Calculated properties

## Bi2FeSbO8 [Cmmm, no. 65]
r²SCAN results
ΔHf: -1.25 eV atom⁻¹

## Fe2P-type Mn2P
r²SCAN results
ΔHf: -0.54 eV atom⁻¹

## HfTeS4 [C2/m, no. 12]
r2SCAN+rVV10 results
ΔHf: -0.86 eV atom⁻¹

## Pb0.933Zn0.067Se [Fm-3m, no. 225], random alloy
r2SCAN+rVV10 results
ΔHf: -0.65 eV atom⁻¹

## Ni21Sn2P6 [Fm-3m]
r²SCAN results
ΔHf: -0.40 eV atom⁻¹

## Cu1.083Ag1.917AsS4 [Pmn2_1, no. 31], random alloy
r²SCAN results
ΔHf: -0.18 eV atom⁻¹

## InVO2(SeO3)2 [Pm, no. 6]
r²SCAN results
ΔHf: -1.52 eV atom⁻¹

## PtSe0.486S1.514 [P-3m1], random alloy
r2SCAN+rVV10 results
ΔHf: -0.44 eV atom⁻¹